Simulation summary

compound; symmetry; case; functional; remark; surface energy σ [J/m2]
tetragonal Mg3Sc4Ru (110); P4/mmm, No. 123; d_slab = 4.5 Å; r2SCAN; -; 1.2
AlB2-type zirconium boride (10-11); -; d_slab = 10.8 Å; r2SCAN; -; 3.0
CsCl-type LaAg; Pm-3m; (110) surface, 15.9 Å film; r2SCAN; -; 0.8
tetragonal BaPtZn3 (100); I4mm, No. 107; d_slab = 8.8 Å; r2SCAN; doubtful: it includes the strain energy of another functional's geometry; 0.6